According to r²SCAN+rVV10, monoclinic KCuUSe4 (space group P21/m) has a N(E_F) of 0.20 per eV per atom.
At the DFT (r2SCAN) level, monoclinic Ca8IrIn2 (space group C2/m) (remark: metallic, and in good metals electrons carry most of the heat) shows a Pugh's ductility index (B/G) of 1.98, a longitudinal sound velocity v_L of 3.73 km s⁻¹, a speed of sound (transverse waves) of 2.05 km s⁻¹, an average sound velocity of 2.29 km s⁻¹, a Debye temperature θ_D of 216 K and a κ_L,min of 0.44 W/m·K.
According to r²SCAN+rVV10, trigonal Zr3Br2Cl4 (space group P3m1) has a volume of 23.1 Å³/atom.
According to DFT (r2SCAN), Ca2Au6Ge (space group Fm-3m) has a mean net atomic charge of Ca from Bader analysis of 1.50 e, a mean net atomic charge of Au from Bader analysis of -0.61 e and a mean net atomic charge of Ge from Bader analysis of 0.64 e.
According to DFT (r2SCAN), Fe5Sn (space group Cmmm) has an average Bader volume of Fe of 12.3 Å³ and an average Bader volume of Sn of 17.5 Å³.
According to r²SCAN+rVV10 shifted to the HSE06 gap, tetragonal ordered SnTe0.2Se0.8 (space group I4) has a n_∞ of 5.80, a high-frequency dielectric constant ε_∞ of 33.7, a RI at 589 nm of 5.04, a static electronic birefringence of 0.638, a birefringence Δn at 589 nm of 1.005 and a photon energy hν at the 1 per micron onset of direct absorption of 0.57 eV.
At the r²SCAN+rVV10 level, Ba6Bi3O (space group Cmc21) shows a bulk modulus of 23 GPa.
According to DFT (r2SCAN), orthorhombic Nb3V3Sn2 (space group Pmm2) has a N(E_F) of 0.94 per eV per atom.